First-principles data

[DFT (LDA)] Ra2SH2 [I4/mmm, no. 139] (remark: doubtful): hole mass (harmonic mean over directions) = 1.517 m_e
[DFT-PBEsol] CsAsS3 [Immm, no. 71]: hole mass (harmonic mean over directions) = 1.037 m_e
[DFT-HSE06] HfScIr2 [Fm-3m, no. 225]: calculated band gap = 0.00 eV
[SevenNet-l3i5 (machine-learned potential)] Ti2Ag [I4/mmm, no. 139], +0.75% uniaxial strain along [100]: volume = 17.4 Å³/atom
[DFT-PBEsol] Ag2CaSiS4 [Pmn2_1, no. 31], +1.5% biaxial strain in the (001) plane: median energy of the optical transitions = 5.502 eV, energy relative to the unstrained cell = 2.228 meV/atom, mean in-plane stress, positive in tension = 1.107 GPa
[BEEF-vdW] Rb2SnSb2 [Ibam, no. 72]: hole mass (harmonic mean over directions) = 1.037 m_e
[DFT-PBEsol] Cd2WNbN4 [P-6m2, no. 187], at 10 GPa: calculated band gap = 0.00 eV
[DFT-r2SCAN] Mo2ZrSe5Te [P3m1, no. 156]: density of states within about 0.2 eV of the Fermi level = 0.350 states/eV per atom
[rVV10] TaNbS4 [P-3m1]: density of states within about 0.4 eV of the Fermi level = 0.692 states/eV per atom
[AM05] PtAg3Cu4 [Pmm2, no. 25], +1.5% biaxial strain in the (010) plane, other dimensions held: density of states within about 0.2 eV of the Fermi level = 0.248 states/eV per atom
[mBEEF] ErAgTe2 [P-421m], at 2 GPa: magnetic moment = 0.74 μB/atom
[rev-vdW-DF2] SnSi3As4S4 [P1, no. 1]: electron effective mass = 0.43 m_e
[DFT-r2SCAN] Ba2SeH2 [I4/mmm, no. 139]: calculated smallest direct gap = 2.514 eV
[DFT-PBEsol] Hf2ZrTiO8 [Pm, no. 6], +1% uniaxial strain along [001]: longest distance from Ti to its first shell of neighbours = 2.009 Å, mean transverse strain = -0.419 %
[DFT-PBEsol] CrB3 [R-3m]: volume = 7.8 Å³/atom
[v2-sregTM] HfMo3Se2Te6 [P3m1, no. 156], +2.4% uniaxial strain along [0001], other dimensions held: density of states within about 0.4 eV of the Fermi level = 0.257 states/eV per atom
[DFT-PBEsol] KRhSe2 [R-3m, no. 166]: elastic constant C13 = 36.03 GPa, elastic constant C33 = 67.48 GPa, elastic constant C44 = 28.71 GPa, Poisson's ratio (Hill average) = 0.276, longitudinal speed of sound in a polycrystal = 4.205 km/s, transverse speed of sound in a polycrystal = 2.341 km/s
[SCAN+rVV10] FeRhCu [P4/nmm, no. 129]: magnetic moment = 1.02 μB/atom
[DFT-r2SCAN] FeNi5Al [P4/mmm, no. 123] (remark: not the ground state; doubtful): elastic constant C44 = 101.3 GPa, highest zone-centre vibration of the computed cell = 408.1 cm⁻¹, Poisson's ratio (Hill average) = 0.335, longitudinal speed of sound in a polycrystal = 5.726 km/s, transverse speed of sound in a polycrystal = 2.850 km/s, elastic Debye temperature = 416.8 K
[MACE-MPA-0 (machine-learned potential)] Ag13In3 [Amm2, no. 38], +2% uniaxial strain along [100]: energy relative to the unstrained cell = 0.741 meV/atom, uniaxial stress, positive in tension = 0.661 GPa
[PET-OMat-S (machine-learned potential)] Nb4In3 [I4/mmm]: shear modulus (Hill average) = 42.70 GPa, Young's modulus (Hill average) = 113.4 GPa, elastic constant C11 = 158.8 GPa, elastic constant C12 = 116.5 GPa, elastic constant C13 = 73.95 GPa, elastic constant C33 = 152.4 GPa
[DFT (LDA)] Zr3S2Se2Te2 [P3m1] (remark: doubtful: it includes the strain energy of another functional's geometry): formation energy = -1.12 eV/atom
[MS0] B4AlP3As2 [Imm2, no. 44]: hole mass (harmonic mean over directions) = 0.342 m_e
[r2SCAN+D3(BJ)] NaAlSe2 [I-42d, no. 122]: electron effective mass = 0.24 m_e
[DFT-PBEsol] InGa4N2As3 [R3m, no. 160]: formation energy = -0.02 eV/atom
[DFT-r2SCAN] Ti4Rh4Sb3As [P-43m]: electron effective mass = 0.61 m_e
[BLYP] HfFeCu4 [F-43m, no. 216] (remark: doubtful: it includes the strain energy of another functional's geometry): formation energy = 0.07 eV/atom
[DFT-r2SCAN] yttrium tantalate (YTaO4) [Cmc2_1, no. 36], +3% uniaxial strain along [001]: longest distance from Ta to its first shell of neighbours = 2.140 Å, mean transverse strain = -0.829 %
[MS2] NbW2Pt2Al4 [C222, no. 21], at 4 GPa (remark: doubtful: the average over energy may be far from the value at the Fermi level itself, and can even change the other way): density of states within about 0.2 eV of the Fermi level = 0.673 states/eV per atom
[PET-OMAD-S+D3(BJ) (machine-learned potential)] carbon disulfide (CS2) [Cmce, no. 64], at 1 GPa (remark: doubtful: it relaxed to a cell whose proportions differ from the given one's by over 8%): volume = 20.8 Å³/atom
[LDA+SOC] Zr2AuGa3 [R-3m, no. 166]: density of states within about 0.2 eV of the Fermi level = 0.528 states/eV per atom
[DFT-HSE06] Ba4BiO6 [R-3c, no. 167], +1.2% biaxial strain in the (10-10) plane: calculated band gap = 0.00 eV